First-principles data

We ran r2SCAN+rVV10 on a Bi substitutional on Sb in stibnite Sb2S3 (Pnma, No. 62) (4c site, 6-fold coordinated by sulfur, average site–S distance 2.84 Å) and found that its Bader charge on Bi for defect charge state q = +2 is 1.41 e, its Bader charge on Bi for defect charge state q = 0 is 1.34 e and its Bader charge on Bi for defect charge state q = -2 is 1.32 e.